DFT results

At the DFT-r2SCAN level, a (110) slab of MgCd₂BeS₄ [Pc] shows a surface energy of 0.47 J/m².
At the DFT-r2SCAN level, a (11-22) slab of Ba₂₃ZnSb₈(BO₃)₈ [P3m1] shows a surface energy of 0.65 J/m².
At the DFT-PBEsol level, a (110) slab of KBa₁₂Sr₃Ir₈Ta₈O₄₈ [F-43m] shows a surface energy of 1.67 J/m².
According to r²SCAN+rVV10, the (111) surface of Cu3PTe4 [I-42m] has a surface energy of 0.49 J/m².
According to r²SCAN+rVV10, a (01-12) slab of W₂Be₁₇ [R-3m] has a surface energy of 2.84 J/m².
According to DFT-r2SCAN, a (101) slab of Sc₂Os [Pnma] has a surface energy of 1.49 J/m².
According to r²SCAN+D4, a (011) slab of Nb₃Te₂Br₄ [P-1] has a surface energy of 0.19 J/m².
At the r²SCAN+rVV10 level, a (211) slab of ZrGe₈Si₃Se₂₄ [P1] shows a surface energy of 0.54 J/m².
According to r²SCAN+rVV10, a (11-22) slab of RaTiO₃ [P6₃/mmc] has a surface energy of 1.40 J/m².
At the DFT-r2SCAN level, a (10-11) slab of CdZnO₂ [R-3m] shows a surface energy of 1.05 J/m².
According to DFT-r2SCAN, a (112) slab of PbO [I4₁/a] has a surface energy of 0.26 J/m².
According to DFT-r2SCAN, a (310) slab of Mn₂O₃ [Pbcn] has a surface energy of 0.76 J/m².